First-principles data

## Ba4Zn2In(10-11) surface (space group R-3m, #166), 9.8 Å thick film
r2SCAN+SOC results
vacuum work function: 2.16 eV

## BaCu2P2(1 0 0) surface (space group I4/mmm, #139), 7.9 Å thick film
PBEsol results
vacuum work function: 3.99 eV